Simulation summary

| formula | symmetry | system | functional | WF [eV] |
|---|---|---|---|---|
| Ti6AlSb | Pm-3 | (210) surface | PBEsol | 3.93 |
| cubic IrTcTi2 | Fm-3m, #225 | (211) surface plane | r2SCAN+rVV10 | 3.82 |
| B32 ZnLi | - | (221) surface plane | r2SCAN | 3.11 |
| Ho2MgGe2 | P4/mbm | (301) surface | r2SCAN | 3.65 |